With B3LYP, we obtain for Ca$_{5}$MgSe$_{6}$ [P$\bar{6}$2m] a calculated smallest direct gap of 3.611 eV. Calculations on Sr$_{2}$AgCuS$_{2}$F$_{2}$ [P$\bar{4}$m2] with optB88-vdW yield a volume of 18.0 Å³/atom. Calculations on Hf$_{3}$Fe [P4/mmm] with DFT-LDA (remark: doubtful: it includes the strain energy of another functional's geometry) yield an energy relative to the Cmcm structure of 70.39 meV/atom. With r2SCAN meta-GGA, we obtain for Mn$_{2}$IrO$_{4}$ [Cmmm] a volume of 11.3 Å³/atom. With PET-OMat-S (machine-learned potential), we obtain for Zr4TiC4 [I4/m] a volume of 13.9 Å³/atom. Calculations on Pb$_{5}$MgSeTe$_{5}$ [P3m1] with LAK yield a calculated band gap of 1.03 eV. Calculations on Hf$_{2}$CoNiSi$_{2}$Ge$_{2}$ [Pm] (Pm order with 75% unlike pairs) with HSE06 hybrid DFT yield a calculated band gap of 0.00 eV. Calculations on W$_{2}$Rh$_{2}$CoAl$_{5}$ [P1] (P1 order) with DFT (PBEsol) yield a density of states within about 0.4 eV of the Fermi level of 0.452 states/eV per atom and an energy relative to the C2/m order of -1.763 meV/atom. With PET-MAD-S 1.6 (machine-learned potential), we obtain for Pb$_{2}$CdSn$_{3}$S$_{6}$ [C2/m] a volume of 25.1 Å³/atom. Measurements on unstrained Cr2N (P-31m) find a band gap of 0 eV (metallic, no gap). With optB86b-vdW, we obtain for beta-Cr$_{2}$N (-2.4% uniaxial strain along [0001]) a calculated band gap of 0.00 eV. With OFR2, we obtain for LaAg2GeSb [P4/nmm] (remark: doubtful: it includes the strain energy of another functional's geometry) a formation energy of -0.50 eV/atom. With DFT (PBEsol), we obtain for Na$_{2}$LiNiH$_{6}$ [Fm$\bar{3}$m] (at 3 GPa) a volume of 8.2 Å³/atom.